Simulation summary

| compound | space group | system | theory | remark | average electron effective mass [m_e] |
|---|---|---|---|---|---|
| Ga4Al4P7As | #156 | - | PBE+D3 | - | 0.32 |
| InAl2GaPAs3 | Pm | - | MS2 | doubtful | 0.31 |
| ordered AgCl0.25I0.75 | #156 | ε = +2% along [11-20], all other strain components zero | LDA | - | 0.20 |
| SrZnAsF | #129 | - | PBE+D4 | - | 0.22 |
| lithium metathioborate (LiBS2) | #156 | -2% [0001] uniaxial strain | PBEsol | doubtful: the k-points may have missed a band edge, or a crossing of bands | 0.40 |
| PbSi3C4 | #8 | at the lattice parameters of SnSi3C4 | PBE | - | 0.50 |
| Lu2SiO5 | P21/c | -2.25% biaxial strain in the (001) plane, other dimensions held | PBE | - | 0.51 |
| Sc2O2Se | #139 | - | rSCAN | - | 3.13 |
| BaNCTeCl | #11 | -2.4% equibiaxial strain in (100) | PW91 | - | 1.35 |
| SnGeSi2O8 | #35 | +1.6% biaxial (100) strain at constant perpendicular cell length | PBEsol | - | 0.28 |
| NaNbN2 | #166 | +3% equibiaxial strain in (0001) | PBEsol | - | 0.72 |
| monoclinic hafnium oxide | #14 | ε = -3% along [001], all other strain components zero | PBEsol | - | 1.35 |